At the rev-vdW-DF2//r²SCAN+rVV10 level, bis(ethylcyclopentadienyl)ruthenium adsorbed on a full inhibitor layer of (dimethylamino)trimethylsilane (bound by SiMe3(NMe2) → SiC5H14N* + ½ H2; 2.2 per nm²), less one molecule per cell, on clean Ru(10-10) (0.92 nm² supercell) (remark: not checked against measurements; crowded by its periodic images; its electronic state is in doubt; r2SCAN+rVV10's magnetism here may be an artefact) shows an E_ads of the molecule (negative = bound) of -1.15 eV.
At the r²SCAN+rVV10 level, dicarbonyl(cyclopentadienyl)cobalt adsorbed on a full inhibitor layer of acetic acid (bound by AcOH + OH* → C2H3O2* + H2O; 0.7 per nm²) on methylated amorphous SiO2 (a model of SiOCH), with 2.8 Si-CH3 and 1.4 OH per nm² (1.45 nm² cell) (remark: not checked against measurements; one patch of a glass that a learned potential made; the slab may have a lower form) shows an E_ads of the molecule (negative = bound) of -0.73 eV.
At the transition-state theory on r²SCAN+rVV10 level, tetrakis(dimethylamido)hafnium adsorbed on a full inhibitor layer of aniline (bound by aniline → C6H6N* + ½ H2; 3.5 per nm²) on O-precovered W(110) (θ = 0.5 ML, threefold hollows, 2×1 structure) (1.70 nm² periodic slab, gas held at 10 Pa) (remark: not checked against measurements; with estimated vibrations) shows a log10 θ_mol,eq (fractional, non-reactive) at 250 °C of -9.7.
At the optB88-vdW//r²SCAN+rVV10 level, trimethylgallium adsorbed on a full inhibitor layer of aniline (bound by aniline + OH* → C6H6N* + H2O; 4.2 per nm²) on amorphous HfO2 with 6.7 OH per nm² (1.19 nm² cell) (remark: not checked against measurements; one patch of a glass that a learned potential made) shows an E_ads of the molecule (negative = bound) of -0.64 eV.